First-principles data

[AM05] ZnHgMg4O6 [P-3m1]: theoretical band gap = 1.31 eV
[DFT-r2SCAN] Ga3Rh2Pd [P4/mmm]: ρλ figure of merit for c-axis transport = 11.17 10⁻¹⁶ Ω m²